Within BEEF-vdW, on RPBE's structures, a (110) slab of Pt2GaGe [Pmc21, No. 26] (slab: large) is found to have an adsorption energy of O by BEEF-vdW of 0.74 eV, an adsorption energy of CO by BEEF-vdW of -0.61 eV and an adsorption energy of O less that of CO by BEEF-vdW of 1.35 eV.
Within BEEF-vdW, on RPBE's structures, a (0001) slab of PdTi4Te8 [P-3m1, No. 164] (slab: large) is found to have an adsorption energy of O by BEEF-vdW of -0.38 eV.
Within BEEF-vdW, on RPBE's structures, a (112) slab of LaNiIrAs2 [P4/nmm, No. 129] is found to have an adsorption energy of O by BEEF-vdW of -0.01 eV, an adsorption energy of CO by BEEF-vdW of -1.43 eV and an adsorption energy of O less that of CO by BEEF-vdW of 1.42 eV.
The (01-13) surface of Hf2Zr2Hg2C3 [P-3m1] (slab: large) was studied in BEEF-vdW, on RPBE's structures, where its adsorption energy of O by BEEF-vdW equals -1.89 eV.
The (10-10) surface of Ir3Ga [P63/mmc] (slab: large) was studied in BEEF-vdW, on RPBE's structures, where its adsorption energy of O by BEEF-vdW equals 0.56 eV.
A (001) slab of Pd2Cu12AgAu9 [P4mm, No. 99] (slab: large) was studied in BEEF-vdW, on RPBE's structures, where its adsorption energy of O by BEEF-vdW equals 2.47 eV, its adsorption energy of OOH by BEEF-vdW equals 3.98 eV and its adsorption energy of O less that of OOH by BEEF-vdW equals -1.51 eV.
Within BEEF-vdW, on RPBE's structures, a (112) slab of MgPt2Sn3 [I-42d, No. 122] (slab: large) is found to have an adsorption energy of O by BEEF-vdW of 0.34 eV, an adsorption energy of CO by BEEF-vdW of -0.79 eV and an adsorption energy of O less that of CO by BEEF-vdW of 1.13 eV.
Within BEEF-vdW, on RPBE's structures, a (100) slab of Fe10Pd17Al3 [C2, No. 5] (slab: large) is found to have an adsorption energy of O by BEEF-vdW of 0.50 eV.
A (0001) slab of CoNi2 [P-3m1, No. 164] (slab: large) was studied in BEEF-vdW, on RPBE's structures, where its adsorption energy of O by BEEF-vdW equals 0.36 eV.
The (001) surface of LaSbTe [P4/nmm] (slab: large) was studied in BEEF-vdW, on RPBE's structures, where its adsorption energy of O by BEEF-vdW equals 0.12 eV.
Within BEEF-vdW, on RPBE's structures, a (001) slab of CsRuIr2As3 [F222, No. 22] (slab: large) (remark: relaxed again to a volume 8% larger than its try's) is found to have an adsorption energy of O by BEEF-vdW of 0.30 eV, an adsorption energy of H2O by BEEF-vdW of -0.58 eV and an adsorption energy of O less that of H2O by BEEF-vdW of 0.89 eV.
Within BEEF-vdW, on RPBE's structures, a (101) slab of Pt2GaSi [Pmn21, No. 31] (slab: large) is found to have an adsorption energy of O by BEEF-vdW of -0.36 eV, an adsorption energy of CO by BEEF-vdW of -0.57 eV and an adsorption energy of O less that of CO by BEEF-vdW of 0.21 eV.
The (301) surface of CoPt8 [I4/mmm] was studied in BEEF-vdW, on RPBE's structures, where its adsorption energy of O by BEEF-vdW equals 1.02 eV, its adsorption energy of CO by BEEF-vdW equals -1.47 eV and its adsorption energy of O less that of CO by BEEF-vdW equals 2.49 eV.
The (10-11) surface of Mn2AsTe [P-6m2] (slab: large) was studied in BEEF-vdW, on RPBE's structures, where its adsorption energy of O by BEEF-vdW equals 0.82 eV.